With r²SCAN+rVV10, we obtain for the (110) face of γ-Sr$_2$GeSe$_4$ a surface energy per unit area of 0.5 J/m^2.